{"formula": "MnP-type FeAs", "sg": "Pnma", "case": "(001) facet, As termination above Fe", "xc": "r²SCAN", "work function φ [eV]": 5.09}
{"formula": "Zr6FeTe2", "sg": "P-62m", "case": "(11-20) facet, 2 Zr termination above FeTe2", "xc": "r²SCAN", "work function φ [eV]": 3.06}